bare RuAl(110), surface Ru atom (bonded to 6 Al and 4 Ru, and to Cl and W of the adsorbate; 0.2 Å above the adsorbate-free surface's top heavy atom; one of 2 alike) beside intact adsorbed WOCl4, coverage 1.00 per nm² by r2SCAN+rVV10 (remark: at best metastable, as a reacted form is lower) => distance from Ru to its nearest bonded Al neighbour 2.54 angstrom, max. Ru-Al bond distance 2.71 angstrom, minimum Ru–Ru bond length 2.92 angstrom, longest Ru–Ru bond 3.13 angstrom, interatomic distance of the Ru-Cl bond (substrate to adsorbate) 2.41 angstrom, interatomic distance of the Ru-W bond (substrate to adsorbate) 2.91 angstrom